Computed values

compound & space group & system & method & magnesium-25 quadrupole coupling constant eQV_zz/h [MHz] & integrated spin magnetization in the atom's Voronoi volume [electrons] \\
\hline
MgO & Fm-3m & Pd on Mg's site, charge 0, spin 1, about Oh symmetry, nucleus: Mg with 6 O at 2.10 to 2.11 Å, 2.98 Å from the atom with the most spin, mean of 12 alike & PBEsol on HSE06 geometries & 1.23 & -0.002 \\